r²SCAN run on amorphous InGaZnO4, O atom (bonded to 2 Ga and 1 Zn; 2.83 Å from the defect) at an O vacancy holding two H (charge 0; as two H on metals; the missing O was bonded to 1 In, 1 Ga and 1 Zn; nearest metals Ga at 1.9 Å, Zn at 2.3 Å, In at 2.5 Å, Ga at 2.8 Å and Ga at 3.1 Å) (remark: such values missed their lab check; a learned potential made the glass; includes a lasting rearrangement of the glass) finished: ¹⁷O quadrupole coupling C_Q (eQV_zz/h) = 6.06 MHz, asymmetry ηQ of the quadrupole coupling tensor = 0.32
r2SCAN with semicore states run on amorphous In-Ga-O with In:Ga = 3:1, O atom (bonded to 3 In at 2.06 to 2.14 Å), defect-free, quenched sample 2 (remark: such values missed their lab check; a learned potential made the glass) finished: ¹⁷O quadrupole coupling C_Q (eQV_zz/h) = -3.02 MHz